## hexagonal Rh₃Cu₂Sb(0001) surface (P-62m, No. 189)
r2SCAN+rVV10 results
surface formation energy: 1.92 J/m2

## trigonal HgSb₂(0001) surface (P-3m1, No. 164)
RPBE results
surface formation energy: 0.00 J/m2